DFT results

At the r2SCAN level, TaNiB3 in Cmcm shows a CIELAB lightness of 78, an a* of -2, a CIE 1976 b* coordinate of 3 and a CIELAB chroma C* of 4.
According to r2SCAN+rVV10, InTeSe3 in P21/m has a CIELAB lightness of 74, an a* of -1, a CIE 1976 b* coordinate of 1 and a CIELAB chroma C* of 1.
At the r2SCAN level, CuAgSb in I4/mmm shows a CIELAB lightness of 78, an a* of 1, a CIE 1976 b* coordinate of 0.00 and a CIELAB chroma C* of 1.
According to r2SCAN+rVV10, BiInS2 in R-3m has a CIELAB lightness of 69, an a* of -12, a CIE 1976 b* coordinate of 0.00 and a CIELAB chroma C* of 12.